Simulation summary

| compound | space group | functional | volume [Å³ per atom] |
|---|---|---|---|
| Sc2SnTe | R3m, rhombohedral | DFT-r2SCAN | 26.2 |